Simulation summary

1. Hf-Pd-Ga compound HfPdGa$_{2}$ (space group Cmcm, #63): r²SCAN bare conduction-electron plasma energy E$_{p}$ 4.18 eV, smallest principal value of unscreened ħω_p 3.45 eV, energy of the lowest plasmon mode 14.73 eV, solar absorptance α$_{s}$ (opaque) 46 %, daylight transmittance of a 10 nm film 23 %, spectral width of the hyperbolic regime 0.00 eV
2. Ba-Mg-Zn compound Ba$_{2}$Mg$_{6}$Zn$_{3}$ (space group P-62m, #189): r²SCAN bare conduction-electron plasma energy E$_{p}$ 3.84 eV, smallest principal value of unscreened ħω_p 3.17 eV, energy of the lowest plasmon mode 9.48 eV, Q$_{LSP}$ (−ε′/ε″) at 633 nm 1.4, solar absorptance α$_{s}$ (opaque) 27 %, daylight transmittance of a 10 nm film 39 %
3. Ti-Ta-Mn-Rh compound TiTaMnRh (space group P4mm, #99): r²SCAN bare conduction-electron plasma energy E$_{p}$ 4.38 eV, smallest principal value of unscreened ħω_p 4.06 eV, energy of the lowest plasmon mode 13.26 eV, solar absorptance α$_{s}$ (opaque) 43 %, daylight transmittance of a 10 nm film 18 %, spectral width of the hyperbolic regime 0.00 eV
4. scandium gallium oxide Sc$_{4}$GaO (space group Cmcm, #63): r²SCAN bare conduction-electron plasma energy E$_{p}$ 2.35 eV, smallest principal value of unscreened ħω_p 1.85 eV, energy of the lowest plasmon mode 9.27 eV, solar absorptance α$_{s}$ (opaque) 49 %, daylight transmittance of a 10 nm film 27 %, spectral width of the hyperbolic regime 0.00 eV